Computed values

## ilmenite NaNbO₃, +2% isotropic strain within the (0001) plane
PBE0 results
calculated electronic band gap: 6.27 eV
measured: unstrained NaNbO3 (Pbcm): band gap 3.4 eV (approximate typical value)

## tetragonal HfMoCu (space group P4/nmm)
AM05 results
cell volume per atom: 15.7 Å³/atom

## tetragonal NbRuSi₂ (space group P4/nmm)
PET-OMat-S (machine-learned potential) results
softest optical mode frequency at q = 0 (negative if unstable): 120.4 1/cm

## tetragonal Ba₅Sb₂OTe (space group P4/mmm)
DFT-LDA results
cell volume per atom: 36.0 Å³/atom

## VRhGa (space group I4mm)
HSE03 results
DOS near EF (about ±0.2 eV): 0.561 states/eV per atom
average band velocity magnitude at EF: 4.022 10⁵ m/s

## orthorhombic ordered GaAs₀.₈Sb₀.₂ (space group Imm2)
DFT (PBEsol) results
softest optical mode frequency at q = 0 (negative if unstable): 52.20 1/cm

## Be2Zn2Te3S (space group Pm)
DFT-LDA results
remark: doubtful: it includes the strain energy of another functional's geometry
mixing energy relative to BeZnTe₂ and BeZnS₂ in the Pmn21 structure: 56.47 meV/atom

## trigonal Cd₃Zn₃SeTe₅ (space group P3m1), external pressure of 0.5 GPa
r2SCAN meta-GGA results
remark: without LO-TO splitting
highest Γ-point phonon frequency: 220 1/cm

## cubic Fe₇Mn (space group Im-3m)
SevenNet-0 (machine-learned potential) results
remark: without LO-TO splitting
highest Γ-point phonon frequency: 208 1/cm

## tetragonal Ti₃Mo₂ (space group I4/mmm)
vdW-DF3-opt1 results
DOS near EF (about ±0.2 eV): 1.601 states/eV per atom

## orthorhombic La₄AsTe₃ (space group Cmmm)
BEEF-vdW results
ΔHf: -1.60 eV/atom

## orthorhombic ordered PbGe₀.₂₅Sn₀.₇₅ (space group Cmm2)
DFT (PBEsol) results
cell volume per atom: 36.4 Å³/atom